{"formula": "tetragonal MnFr2I4Cl2", "sg": "I4/mmm", "xc": "r2SCAN", "mass density [g/cm^3]": 4.919, "average nearest-neighbor distance [angstrom]": 2.871, "a [angstrom]": 7.872, "length of lattice vector c [angstrom]": 11.76, "mean nearest-neighbour distance of Cl [angstrom]": 2.274, "mean nearest-neighbour distance of I [angstrom]": 2.758}
{"formula": "trigonal Zn5HgSe6", "sg": "P3m1", "xc": "r2SCAN", "mass density [g/cm^3]": 5.827, "average nearest-neighbor distance [angstrom]": 2.467, "a [angstrom]": 4.053, "length of lattice vector c [angstrom]": 20.06, "mean bond length between the Se site and its 4 nearest neighbours [angstrom]": 2.493}
{"formula": "monoclinic TaTl2NaO4", "sg": "Cm", "xc": "HSE06", "mass density [g/cm^3]": 7.151, "average nearest-neighbor distance [angstrom]": 2.077, "a [angstrom]": 10.32, "cell length b [angstrom]": 6.301, "length of lattice vector c [angstrom]": 5.695, "interaxial angle β in the conventional cell [°]": 121.9}
{"formula": "Zn2SnTe4", "sg": "I-4", "xc": "r2SCAN", "mass density [g/cm^3]": 5.585, "average nearest-neighbor distance [angstrom]": 2.679, "a [angstrom]": 6.081, "length of lattice vector c [angstrom]": 12.22, "mean bond length between the Te site and its 3 nearest neighbours [angstrom]": 2.704}